DFT results

Q: What does DFT (r2SCAN) give for CrZr15O7N17 (space group P1)?
A: The density is 5.69 g/cm³, the energy above competing phases is 64 meV/atom and the cohesive energy is 6.94 eV/atom.

Task: estimate the hybrid DFT (HSE06) result for AuLaO<sub>2</sub> (space group R-3m).
Answer: least vertical distance from the electrons' band to the next, near its edge, in HSE06, up to 5 eV 2.34 eV

Task: estimate the DFT (r2SCAN) result for Pt<sub>4</sub>Co<sub>5</sub>Mn(110) surface (space group C2).
Answer: surface energy 1.99 J/m²

Q: What does r2SCAN+rVV10 give for LuNaO<sub>2</sub> (space group R-3m)?
A: The volume is 12.9 Å³ per atom.

Task: estimate the r2SCAN+U result for Co<sub>5</sub>Ba<sub>8</sub>Ge<sub>7</sub>O<sub>28</sub> (space group P1).
Answer: density 4.99 g/cm³ and energy above competing phases 18 meV/atom

Task: estimate the DFT (r2SCAN) result for TiY<sub>2</sub>Sb<sub>4</sub>F<sub>30</sub> (space group C2/m).
Answer: volume 14.5 Å³ per atom

Task: estimate the DFT (r2SCAN) result for alpha-Sn<sub>2</sub>Bi<sub>2</sub>O<sub>7</sub> (space group Cc).
Answer: net moment 0.00 μB per atom

Q: What does DFT (r2SCAN) give for a H<sub>i</sub> center in W<sub>2</sub>VB<sub>4</sub> (space group Immm)?
A: The change of the cell's net moment with one H atom added is 0.00 μB.